crystal & case & method & transition level ε(−2/0) measured from the VBM [eV] & transition level ε(−2/0) measured down from the CBM [eV] \\
\hline
beta-silicon nitride & Hᵢ-Al_Si complex & HSE06 & 4.02 & 1.76 \\